We ran r2SCAN meta-GGA on HgAg2SiS4 [Pmn21] (remark: signs depend on the cell's orientation) and found that its piezoelectric strain constant d15 is -23.4 pC/N, its piezoelectric strain constant d24 is -19.3 pC/N, its piezoelectric strain constant d31 is -0.8 pC/N, its piezoelectric strain constant d32 is -12.0 pC/N and its piezoelectric strain constant d33 is 12.3 pC/N.
We ran r²SCAN+U and HSE06 on Sn2FeZnO6 [P1] (remark: signs depend on the cell's orientation) and found that its piezoelectric strain constant d21 is -0.6 pC/N, its piezoelectric strain constant d22 is 0.9 pC/N, its piezoelectric strain constant d23 is -0.2 pC/N, its piezoelectric strain constant d24 is -19.0 pC/N, its piezoelectric strain constant d25 is -9.1 pC/N and its piezoelectric strain constant d26 is -3.8 pC/N.
We ran r²SCAN+U on GaCoTeO6 [P42nm] (remark: signs depend on the cell's orientation) and found that its piezoelectric strain constant d15 is -1.2 pC/N, its piezoelectric strain constant d31 is -0.3 pC/N and its piezoelectric strain constant d33 is 0.4 pC/N.
When MgNa2SiO4 [Pc] is calculated with r2SCAN meta-GGA (remark: signs depend on the cell's orientation), the piezoelectric strain constant d11 is -11.0 pC/N, the piezoelectric strain constant d12 is 0.4 pC/N, the piezoelectric strain constant d13 is 8.9 pC/N, the piezoelectric strain constant d15 is 1.9 pC/N, the piezoelectric strain constant d24 is -1.2 pC/N and the piezoelectric strain constant d26 is 10.8 pC/N.